Computed values

Calculations on Ca₃Sr₂Sb₄ [P2₁/c] with r²SCAN+rVV10 yield a heat of formation of -1.24 eV/atom.